Within HSE06, Nb2Pt3Se8 [Pbam] is found to have a computed band gap of 1.02 eV.
AgAuBr2 [C2/m] was studied in HSE06 with spin-orbit coupling, where its computed band gap equals 2.82 eV.